Computed values

Na2O8Sr7 in P-3m1, trigonal
functional: G0W0@r²SCAN
one-shot GW band gap: 5.19 eV

cadmium chloride (CdCl2) in P42/mnm, tetragonal
functional: G0W0@r²SCAN
one-shot GW band gap: 4.89 eV
expt.: CdCl2 (phase not stated): band gap 6.7 eV (35 K, approximate, onset of interband transition above exciton peak, reflectance)

O6ReTa in P4/n, tetragonal
functional: G0W0@r²SCAN
one-shot GW band gap: 2.23 eV

B3O9SbZn2 in C2/c, monoclinic
functional: G0W0@r²SCAN
one-shot GW band gap: 5.24 eV

Al2S5SiTe2Tl4 in P-1, triclinic
functional: G0W0@r²SCAN
one-shot GW band gap: 1.58 eV

Al8FrLi3Sb4Te8 in I-4m2, tetragonal
functional: G0W0@r²SCAN
one-shot GW band gap: 2.42 eV

BCsP4Si3 in P21/m, monoclinic
functional: G0W0@r²SCAN
one-shot GW band gap: 0.24 eV

Bi2O12SbSc3 in P-1, triclinic
functional: G0W0@r²SCAN
one-shot GW band gap: 2.84 eV